Relaxed structures from a DFT study of S on C's site at the Si core of the 30° Shockley partial in SiC (F-43m)

They can include metastable forms and reference structures, such as a clean host or a free molecule. Learned potentials proposed many of the starting structures, and made any amorphous part.

The defect in the dipole's cell (C287SSi288, charge +2), relaxed in r2SCAN:
576
Lattice="16.4965 -15.1155 0.7512 15.6266 15.1155 -0.6638 0 0 12.3218" pbc="T T T"
C 9.614 7.215 -0.262
Si 20.337 5.353 -0.168
C 20.321 7.227 -0.172
Si 11.412 7.842 -0.182
Si 22.091 7.862 -0.228
C 11.428 9.743 -0.16
C 16.85 2.198 -0.057
Si 13.271 2.822 -0.092
Si 18.61 2.837 -0.081
C 13.223 4.709 -0.141
C 18.571 4.716 -0.125
Si 15.004 5.336 -0.121
C 14.987 7.223 -0.13
Si 16.769 7.85 -0.127
C 16.774 9.737 -0.101
Si 13.233 10.365 -0.099
Si 18.553 10.362 -0.121
C 18.573 12.247 -0.069
Si 11.666 0.296 0.04
C 13.291 12.258 -0.018
Si 15.09 12.9 -0.009
C 9.974 -0.365 0.115
Si 9.987 -2.254 0.229
Si 20.595 -2.181 0.197
C 22.518 -5.338 0.322
Si 8.253 -4.815 0.366
Si 24.306 -4.699 0.404
C 8.274 -2.996 0.361
C 24.324 -2.763 0.354
C 6.463 -5.392 0.454
Si 4.711 -2.235 0.549
Si 26.168 -2.156 0.677
C 4.738 -0.339 0.66
Si 3.053 0.318 0.746
C 31.693 -0.321 0.848
Si 29.946 0.325 0.905
C 3.239 2.21 0.915
C 26.31 -0.278 0.952
Si 5.06 2.816 0.976
Si 26.526 2.905 1.14
C 5.099 4.712 1.059
C 26.546 4.77 1.17
Si 6.904 5.309 1.192
Si 8.709 7.861 1.247
C 7.37 -0.504 1.259
C 8.786 2.142 1.318
C 24.753 2.351 1.254
C 10.527 4.696 1.332
Si 22.993 5.394 1.286
C 22.983 7.257 1.295
Si 10.566 2.802 1.386
Si 21.263 2.86 1.402
C 15.902 4.711 1.426
C 21.233 4.735 1.364
Si 12.316 5.328 1.384
Si 17.675 5.342 1.416
C 12.307 7.222 1.369
C 17.658 7.224 1.408
Si 14.097 7.847 1.409
Si 19.433 7.853 1.379
C 14.109 9.739 1.438
C 19.432 9.731 1.4
C 23.089 -0.31 1.484
Si 19.584 0.331 1.55
C 14.179 2.195 1.472
C 19.511 2.211 1.463
Si 15.947 2.827 1.472
Si 15.9 10.368 1.451
C 15.943 12.258 1.516
Si 17.73 12.895 1.5
C 12.523 -0.327 1.618
C 17.837 -0.316 1.581
Si 9.002 0.264 1.571
Si 14.274 0.309 1.581
Si 24.731 0.537 1.588
C 14.407 -12.899 1.695
Si 16.192 -12.269 1.674
C 16.233 -10.38 1.732
Si 18.019 -9.756 1.744
Si 16.213 -4.719 1.738
C 16.165 -2.834 1.687
Si 12.605 -2.211 1.705
Si 17.925 -2.199 1.684
Si 12.692 -9.732 1.78
C 12.69 -7.855 1.797
C 18.031 -7.864 1.766
Si 14.463 -7.23 1.766
Si 19.816 -7.242 1.802
C 14.444 -5.347 1.753
C 19.808 -5.347 1.781
Si 10.886 -4.735 1.816
Si 21.588 -4.716 1.835
C 10.853 -2.854 1.78
C 21.552 -2.822 1.764
Si 7.361 -2.305 1.841
Si 23.327 -2.156 1.812
C 23.416 -7.889 1.921
Si 9.135 -7.245 1.897
C 9.124 -5.379 1.909
C 25.222 -5.333 1.966
Si 5.578 -4.763 2.009
C 5.592 -2.893 2.038
Si 27.031 -4.73 2.119
Si 5.801 0.271 2.115
C 27.071 -2.834 2.197
Si 28.898 -2.212 2.272
C 2.195 -0.326 2.28
Si 0.452 0.317 2.33
C 29.035 -0.319 2.418
Si 27.307 0.333 2.509
C 5.991 2.152 2.505
C 27.38 2.228 2.647
Si 25.661 5.392 2.732
Si 7.818 2.738 2.781
Si 23.888 2.957 2.823
C 7.814 4.661 2.768
C 23.876 4.803 2.814
Si 9.608 5.311 2.842
C 9.61 7.226 2.81
C 22.161 2.23 2.935
C 13.22 4.705 2.94
Si 20.339 5.358 2.911
C 20.323 7.234 2.908
Si 11.407 7.85 2.895
Si 22.094 7.87 2.852
C 11.421 9.751 2.918
Si 22.211 0.344 3.03
C 11.483 2.18 2.966
C 16.852 2.2 3.022
Si 13.264 2.816 2.991
Si 18.61 2.839 2.997
C 18.572 4.719 2.954
Si 15.003 5.334 2.96
C 14.989 7.222 2.95
Si 16.772 7.851 2.954
C 16.78 9.739 2.979
Si 13.223 10.37 2.979
Si 18.563 10.367 2.959
C 18.606 12.258 3.01
C 15.186 -0.32 3.126
C 20.479 -0.305 3.112
Si 11.583 0.298 3.133
Si 16.933 0.316 3.106
C 13.264 12.263 3.052
Si 15.068 12.899 3.068
C 17.063 -12.903 3.203
Si 18.86 -12.276 3.214
C 13.506 -2.841 3.244
C 18.844 -2.831 3.245
Si 15.26 -2.205 3.214
C 9.79 -0.345 3.216
Si 13.534 -12.26 3.254
C 13.568 -10.374 3.304
C 18.907 -10.384 3.284
Si 20.702 -9.768 3.34
Si 15.348 -9.747 3.281
C 15.354 -7.86 3.302
Si 11.801 -7.233 3.35
Si 17.133 -7.235 3.302
C 11.784 -5.358 3.341
C 17.117 -5.347 3.287
Si 13.548 -4.723 3.293
Si 18.892 -4.72 3.303
Si 9.943 -2.221 3.314
Si 20.609 -2.188 3.255
C 10.031 -7.864 3.41
C 20.721 -7.866 3.356
Si 22.514 -7.247 3.432
C 22.521 -5.33 3.399
C 24.335 -2.752 3.401
C 6.456 -5.374 3.535
Si 8.218 -4.735 3.453
Si 24.316 -4.686 3.467
C 8.18 -2.818 3.453
Si 4.773 -2.244 3.625
Si 26.187 -2.18 3.737
C 4.951 -0.35 3.715
Si 3.153 0.302 3.808
C 31.66 -0.322 3.932
C 26.418 -0.316 4.047
Si 29.916 0.323 3.989
Si 24.773 0.535 3.951
C 3.264 2.198 3.988
Si 5.075 2.805 4.048
C 5.105 4.707 4.132
Si 26.538 2.909 4.221
C 24.78 2.344 4.34
C 26.55 4.773 4.25
Si 6.907 5.309 4.267
Si 8.709 7.862 4.319
C 8.752 2.123 4.416
C 10.52 4.687 4.41
C 21.231 4.737 4.442
Si 22.991 5.397 4.372
C 12.304 7.221 4.446
C 22.982 7.259 4.376
C 14.181 2.194 4.55
C 19.507 2.211 4.541
Si 10.553 2.788 4.471
Si 21.258 2.862 4.474
C 15.903 4.711 4.507
Si 12.312 5.324 4.463
Si 17.676 5.342 4.496
C 17.658 7.223 4.489
Si 14.096 7.847 4.486
Si 19.432 7.851 4.461
C 14.109 9.739 4.513
C 19.429 9.728 4.485
Si 15.9 10.368 4.527
C 23.188 -0.265 4.582
Si 14.278 0.308 4.643
Si 19.57 0.331 4.628
Si 15.949 2.827 4.551
C 15.943 12.258 4.584
Si 17.732 12.896 4.568
C 12.531 -0.33 4.666
C 17.828 -0.316 4.663
C 14.397 -12.9 4.775
Si 16.185 -12.268 4.754
C 16.23 -10.379 4.812
Si 18.016 -9.753 4.824
C 18.031 -7.861 4.846
Si 14.464 -7.23 4.847
C 14.443 -5.347 4.836
Si 16.212 -4.72 4.819
C 10.854 -2.859 4.836
C 16.161 -2.835 4.768
C 21.562 -2.807 4.834
Si 12.605 -2.214 4.773
Si 17.918 -2.199 4.756
Si 23.343 -2.129 4.823
Si 8.929 0.257 4.823
Si 12.694 -9.73 4.861
C 12.691 -7.853 4.88
Si 19.817 -7.239 4.881
C 19.811 -5.342 4.861
Si 10.887 -4.738 4.883
Si 21.593 -4.708 4.902
C 23.417 -7.889 4.998
Si 9.135 -7.246 4.958
C 9.125 -5.383 4.955
C 25.219 -5.331 5.048
Si 5.575 -4.769 5.102
Si 7.338 -2.298 5.103
Si 27.028 -4.73 5.201
C 5.579 -2.902 5.151
C 27.061 -2.834 5.292
C 2.207 -0.324 5.322
Si 28.889 -2.206 5.353
Si 0.459 0.317 5.383
Si 5.723 0.287 5.368
C 29.009 -0.313 5.52
Si 27.259 0.346 5.597
C 5.957 2.175 5.604
C 7.342 -0.492 5.683
C 27.379 2.233 5.731
C 7.809 4.666 5.848
Si 25.656 5.395 5.81
Si 7.798 2.75 5.872
Si 23.895 2.916 5.889
C 23.881 4.781 5.89
Si 9.608 5.305 5.92
C 9.615 7.216 5.881
Si 22.092 7.862 5.933
C 11.5 2.182 6.044
C 22.153 2.245 6.005
C 13.223 4.709 6.019
C 18.571 4.716 6.036
Si 15.004 5.336 6.04
Si 20.338 5.352 5.993
C 14.987 7.223 6.03
C 20.321 7.227 5.989
Si 11.412 7.845 5.973
Si 16.769 7.85 6.034
C 11.426 9.748 5.997
Si 18.553 10.362 6.039
Si 22.228 0.383 6.063
C 16.851 2.198 6.105
Si 13.271 2.822 6.069
Si 18.611 2.836 6.078
C 16.773 9.736 6.059
Si 13.231 10.367 6.054
C 18.573 12.247 6.091
C 13.285 12.26 6.118
Si 15.087 12.9 6.14
C 15.171 -0.32 6.21
C 20.489 -0.296 6.17
Si 11.666 0.296 6.201
Si 16.926 0.314 6.188
C 17.066 -12.904 6.275
Si 13.532 -12.26 6.336
Si 18.864 -12.278 6.287
C 13.497 -2.837 6.326
C 18.832 -2.832 6.317
Si 15.257 -2.204 6.295
Si 20.576 -2.178 6.299
C 9.975 -0.365 6.276
C 13.568 -10.374 6.385
C 18.908 -10.385 6.359
Si 20.703 -9.775 6.415
Si 15.348 -9.748 6.362
C 15.355 -7.861 6.383
C 20.721 -7.871 6.435
Si 11.797 -7.229 6.431
Si 17.132 -7.236 6.382
C 11.776 -5.351 6.423
C 17.118 -5.348 6.368
Si 13.544 -4.72 6.375
Si 18.891 -4.722 6.38
Si 9.988 -2.255 6.39
C 10.023 -7.851 6.49
Si 22.512 -7.256 6.508
C 22.516 -5.337 6.477
Si 8.253 -4.816 6.528
Si 24.302 -4.697 6.537
C 8.274 -2.996 6.522
C 24.317 -2.759 6.464
C 6.463 -5.392 6.615
Si 4.711 -2.235 6.709
Si 26.164 -2.155 6.811
C 4.738 -0.339 6.82
Si 3.053 0.317 6.905
C 31.691 -0.321 7.004
C 26.308 -0.279 7.117
Si 29.945 0.326 7.052
C 3.238 2.209 7.075
Si 5.059 2.813 7.136
C 5.097 4.708 7.22
Si 26.526 2.907 7.292
C 26.545 4.77 7.329
C 7.369 -0.504 7.42
C 24.752 2.349 7.417
Si 6.903 5.3 7.35
Si 22.994 5.393 7.447
Si 8.719 7.823 7.39
C 8.786 2.141 7.478
Si 10.566 2.801 7.545
C 10.527 4.696 7.489
C 21.235 4.732 7.526
Si 12.316 5.327 7.543
C 12.306 7.223 7.527
C 22.983 7.256 7.457
Si 19.433 7.852 7.54
C 23.064 -0.259 7.619
C 14.179 2.195 7.633
C 19.513 2.209 7.624
Si 15.948 2.826 7.633
Si 21.264 2.856 7.559
C 15.902 4.711 7.588
Si 17.676 5.342 7.577
C 17.658 7.224 7.569
Si 14.097 7.848 7.568
C 14.109 9.742 7.596
C 19.431 9.731 7.561
Si 15.9 10.369 7.61
Si 23.148 -2.064 7.665
C 17.84 -0.316 7.741
Si 9.002 0.264 7.732
Si 14.275 0.309 7.742
Si 19.585 0.33 7.704
Si 24.734 0.537 7.741
C 15.941 12.26 7.671
Si 17.73 12.895 7.658
Si 16.191 -12.269 7.832
C 16.167 -2.834 7.848
Si 17.927 -2.199 7.842
C 12.523 -0.327 7.78
C 14.406 -12.899 7.852
C 16.232 -10.381 7.892
Si 18.018 -9.758 7.903
Si 12.692 -9.732 7.94
C 18.03 -7.865 7.926
Si 14.464 -7.23 7.926
C 14.445 -5.347 7.914
C 19.807 -5.349 7.943
Si 16.214 -4.72 7.899
C 10.854 -2.854 7.942
C 21.504 -2.826 7.9
Si 12.606 -2.211 7.867
C 12.69 -7.855 7.958
Si 19.812 -7.247 7.959
Si 10.886 -4.734 7.977
Si 21.582 -4.729 7.974
Si 7.36 -2.306 8.002
C 23.415 -7.897 8.08
Si 9.135 -7.245 8.058
C 9.124 -5.379 8.071
C 25.231 -5.358 8.115
Si 5.578 -4.764 8.17
C 5.591 -2.893 8.199
Si 27.049 -4.741 8.282
Si 5.8 0.269 8.275
C 27.097 -2.832 8.351
Si 28.938 -2.209 8.411
C 2.194 -0.326 8.439
Si 0.452 0.317 8.488
C 29.045 -0.317 8.574
Si 27.328 0.359 8.645
C 5.99 2.15 8.666
C 27.384 2.239 8.802
Si 7.817 2.733 8.943
C 7.814 4.656 8.929
Si 25.662 5.391 8.893
Si 23.89 2.956 8.985
C 23.877 4.801 8.977
Si 9.61 5.3 9.004
C 9.612 7.216 8.972
Si 22.094 7.87 9.013
C 11.482 2.181 9.127
C 22.164 2.228 9.101
C 13.219 4.705 9.1
C 18.573 4.717 9.116
Si 15.002 5.334 9.12
Si 20.34 5.355 9.073
C 14.988 7.223 9.111
C 20.323 7.232 9.069
Si 11.412 7.84 9.056
Si 16.771 7.852 9.114
C 11.428 9.746 9.08
C 16.779 9.741 9.139
Si 13.233 10.369 9.14
Si 18.563 10.367 9.119
Si 22.202 0.35 9.2
C 16.854 2.199 9.184
Si 13.264 2.816 9.152
Si 18.613 2.837 9.159
C 13.274 12.266 9.213
C 18.604 12.258 9.17
Si 15.079 12.901 9.228
C 15.188 -0.32 9.287
C 20.48 -0.305 9.276
Si 11.583 0.298 9.294
Si 16.936 0.315 9.268
C 17.061 -12.904 9.362
Si 13.54 -12.254 9.412
Si 18.858 -12.279 9.374
C 18.903 -10.387 9.445
Si 15.349 -9.746 9.442
C 17.119 -5.346 9.449
C 13.508 -2.841 9.406
C 18.848 -2.832 9.409
Si 15.264 -2.205 9.376
Si 20.602 -2.178 9.422
C 9.79 -0.345 9.377
C 13.569 -10.371 9.464
Si 20.697 -9.778 9.5
C 15.355 -7.859 9.463
C 20.711 -7.877 9.517
Si 11.802 -7.233 9.511
Si 17.133 -7.235 9.463
C 11.785 -5.358 9.502
Si 13.549 -4.723 9.455
Si 18.893 -4.721 9.466
S 24.349 -2.73 9.54
Si 9.943 -2.221 9.475
C 10.032 -7.865 9.571
Si 22.498 -7.289 9.595
C 22.502 -5.357 9.564
Si 24.316 -4.969 9.648
Si 8.218 -4.735 9.614
C 8.18 -2.819 9.614
C 6.456 -5.374 9.696
Si 4.772 -2.244 9.785
Si 26.492 -2.096 9.947
C 4.95 -0.351 9.876
Si 3.152 0.301 9.968
C 31.664 -0.321 10.093
Si 24.782 0.53 10.119
C 3.262 2.196 10.149
C 26.462 -0.279 10.21
Si 29.925 0.328 10.151
Si 5.074 2.802 10.21
C 5.103 4.703 10.293
Si 26.544 2.911 10.383
C 26.552 4.773 10.412
Si 6.905 5.298 10.431
C 24.786 2.336 10.501
Si 22.991 5.396 10.534
C 22.982 7.258 10.536
Si 8.718 7.82 10.501
C 8.751 2.122 10.578
Si 10.552 2.787 10.633
Si 21.26 2.858 10.644
C 10.519 4.686 10.574
C 21.233 4.733 10.605
Si 12.313 5.322 10.625
C 12.304 7.219 10.609
C 17.657 7.223 10.649
Si 14.097 7.846 10.649
Si 19.432 7.851 10.621
C 19.429 9.729 10.645
C 14.181 2.194 10.71
C 19.509 2.209 10.704
Si 15.949 2.826 10.712
C 15.903 4.711 10.667
Si 17.676 5.341 10.657
C 14.11 9.74 10.676
Si 15.902 10.368 10.69
C 15.943 12.259 10.749
Si 17.733 12.896 10.731
C 12.531 -0.329 10.827
C 17.832 -0.317 10.827
C 23.19 -0.256 10.767
Si 14.279 0.309 10.804
Si 19.575 0.33 10.801
C 14.398 -12.897 10.935
Si 16.187 -12.267 10.914
C 16.166 -2.834 10.931
Si 12.606 -2.214 10.934
Si 17.925 -2.199 10.926
C 16.23 -10.379 10.973
Si 18.016 -9.753 10.985
Si 12.696 -9.729 11.023
C 12.692 -7.853 11.041
C 18.03 -7.861 11.007
Si 14.465 -7.229 11.009
Si 19.814 -7.242 11.046
C 14.445 -5.346 10.996
C 19.813 -5.342 11.023
Si 10.887 -4.738 11.044
Si 16.214 -4.719 10.981
C 10.855 -2.859 10.996
C 21.549 -2.811 11.016
Si 8.929 0.256 10.984
Si 9.135 -7.247 11.119
C 9.125 -5.383 11.116
Si 21.592 -4.72 11.089
C 23.416 -7.899 11.163
C 25.229 -5.362 11.229
Si 23.239 -2.054 11.249
Si 5.574 -4.768 11.263
C 5.578 -2.902 11.312
Si 7.338 -2.298 11.264
Si 27.05 -4.749 11.367
C 27.112 -2.844 11.488
Si 28.94 -2.202 11.541
C 2.207 -0.324 11.484
Si 0.46 0.318 11.547
Si 5.723 0.287 11.529
C 29.022 -0.311 11.687
C 7.341 -0.492 11.844
Si 27.281 0.366 11.786
C 5.957 2.175 11.766
C 27.386 2.243 11.897
Si 7.798 2.749 12.035
C 7.809 4.666 12.012
C 23.881 4.78 12.049
Si 25.657 5.394 11.973
Si 23.897 2.915 12.055
Si 9.608 5.304 12.089
C 11.499 2.182 12.206
C 22.157 2.241 12.178
C 20.495 -0.298 12.343
Si 22.236 0.378 12.281
C 17.066 -12.903 12.437
Si 18.864 -12.277 12.449
C 15.17 -0.32 12.37
Si 16.926 0.315 12.351
Si 13.539 -12.255 12.5
C 13.57 -10.372 12.547
C 18.908 -10.385 12.52
Si 15.35 -9.746 12.524
C 15.356 -7.86 12.544
Si 17.133 -7.235 12.545
C 17.119 -5.347 12.529
Si 13.544 -4.72 12.535
Si 18.893 -4.72 12.548
C 13.497 -2.837 12.487
C 18.842 -2.831 12.49
Si 15.257 -2.204 12.457
Si 20.703 -9.774 12.578
C 20.721 -7.871 12.596
Si 11.797 -7.229 12.592
C 11.776 -5.351 12.583
C 10.023 -7.852 12.651
Si 22.512 -7.256 12.678
